Simulation summary

GaZn$_3$Cu$_4$ (No. 123) by r²SCAN → shear modulus 42 GPa, Young's modulus 114 GPa
Pb4RhSb3O13 (R3m) by r²SCAN → shear modulus 79 GPa, Young's modulus 201 GPa
V$_3$IrO$_9$ (No. 15) by r2SCAN+U → shear modulus 27 GPa, Young's modulus 69 GPa
Ga$_3$Tb (No. 194) by r²SCAN → shear modulus 48 GPa, Young's modulus 120 GPa
Ga$_2$Hf$_3$N (No. 213) by r²SCAN → shear modulus 86 GPa, Young's modulus 219 GPa
NbCuK$_2$Se$_4$ (No. 70) by r²SCAN → shear modulus 9 GPa, Young's modulus 24 GPa
Hf$_5$Sc$_5$Ge$_6$ (No. 38) by r²SCAN → shear modulus 82 GPa, Young's modulus 200 GPa
ordered Cd$_{0.8}$Zn$_{0.2}$Te (No. 160) by r²SCAN → shear modulus 15 GPa, Young's modulus 41 GPa
Hg$_5$Tl$_2$Te$_8$ (No. 119) by r2SCAN+rVV10 → shear modulus 12 GPa, Young's modulus 32 GPa
Sr$_2$As (No. 139) by r2SCAN+rVV10 → shear modulus 26 GPa, Young's modulus 62 GPa
Al2S3 (R-3c) by r2SCAN+rVV10 → shear modulus 60 GPa, Young's modulus 153 GPa
ordered In$_{0.5}$Al$_{0.5}$As (No. 160) by r²SCAN → shear modulus 36 GPa, Young's modulus 91 GPa
ordered Ga$_{0.5}$Al$_{0.5}$Sb (No. 115) by r²SCAN → shear modulus 33 GPa, Young's modulus 83 GPa
InAg$_2$K$_2$ (No. 71) by r²SCAN → shear modulus 10 GPa, Young's modulus 25 GPa
AlBa$_3$P$_3$ (No. 64) by r²SCAN → shear modulus 20 GPa, Young's modulus 53 GPa
NbBa$_3$As$_3$O (No. 62) by r2SCAN+rVV10 → shear modulus 17 GPa, Young's modulus 44 GPa